Computed values

At the PBE level, K2AgMnCl6 [P21/c] shows a density of 2.81 g/cm³, an energy above competing phases of -9 meV/atom and a cohesive energy of 3.01 eV/atom. At the r2SCAN level, Mn2FeSe4 [I-42m, #121] shows a largest atomic moment of 3.93 μB, a magnetisation of 0.27 T, a size of the spin polarisation at Fermi level of 100 % and a lead of parallel spins over the best other order of -221 meV per magnetic atom. According to r2SCAN+U+rVV10, MgMo2O4 [Fd-3m, #227] has a largest atomic moment of 1.74 μB, a magnetisation of 0.00 T and a lead of parallel spins over the best other order of -229 meV per magnetic atom. According to r2SCAN, RaCdTl [P63/mmc] has a computed band gap of 0.00 eV.